Ba2 Ir4 Mg1 Si4 [Cmcm] by r2SCAN meta-GGA → Mg quadrupolar coupling magnitude 15.7 MHz, highest ν_NQR(Mg) 4.64 MHz
ScCu2P2 [P-3m1] by r2SCAN meta-GGA → Cu quadrupolar coupling magnitude 5.63 MHz, highest ν_NQR(Cu) 2.82 MHz, principal EFG component Vzz at the P site 0.92 ×10²¹ V/m², EFG asymmetry parameter η at the P site 0.00
Al1 Li1 Na2 P2 [Cmce] by r2SCAN meta-GGA → Al quadrupolar coupling magnitude 0.674 MHz, highest ν_NQR(Al) 0.197 MHz
SrCuHg2F8 [P-1] by r2SCAN+U → Cu quadrupolar coupling magnitude 90.1 MHz, highest ν_NQR(Cu) 45.2 MHz